Calculated properties

Within r2SCAN, tetragonal La6Co13Tl intermetallic (space group #140) is found to have a nearest neighbours (Co–Co) of 2.36 Å, a nearest neighbours (La–Co) of 3.05 Å and a nearest neighbours (La–Tl) of 3.41 Å. Within r2SCAN+rVV10, Y8IrGe3Te4 (space group R-3m) is found to have an energy of formation of -1.34 eV per atom.